{"formula": "dual cation-doped m-ZrO2 (P21/c) with Gd on 12.5% and Si on 6.25% of cation sites and charge-compensating vacancies on 3.12% of O sites", "case": "stress-free, one quasi-random Zr26Gd4Si2O62 cell", "xc": "r2SCAN+rVV10", "effective coordination number of O": 3.0, "mean interatomic distance from O to its bonded neighbors [Å]": 2.081}
{"formula": "Ge-doped polar orthorhombic Hf0.5Zr0.5O2 (Pca2₁) with Ge on 6.25% of cation sites", "case": "clamped to the polar phase's (111) plane at +1% biaxial strain, in its own lowest orientation, one quasi-random Hf15Zr15Ge2O64 cell", "xc": "r2SCAN+rVV10", "effective coordination number of O": 3.2, "mean interatomic distance from O to its bonded neighbors [Å]": 2.112}